* Cd1 Na1 Sb1 [Pnma, orthorhombic], -1.2% biaxial strain parallel to (100): r2SCAN+D3(BJ) strain energy 2.287 meV atom⁻¹, average in-plane stress (tensile positive) -1.200 GPa
* Sb2 Se2 Te1, isolated sheet, +0.75% in-plane biaxial strain: HSE06+D3(BJ) (remark: doubtful: it includes the strain energy of another functional's geometry) strain energy 3.846 meV atom⁻¹